First-principles data

crystal  space group  system  method  remark  surface energy per unit area [J/m²]
GaPtTi  P63/mmc, No. 194  (11-20) face, 6.5 Å film  TM  doubtful: it includes the strain energy of another functional's geometry  2.26
SnPb4SeTe4  R-3m, No. 166  (11-20) face, 6.7 Å film  optB88-vdW  doubtful: it includes the strain energy of another functional's geometry  0.56
Y2N  R-3m, No. 166  (10-11) face, 8.9 Å film  PBEsol  -  1.34
AlCd2AgO4  I-42m, No. 121  (100) face, 5.1 Å film  MACE-MPA-0 (machine-learned potential)  -  1.04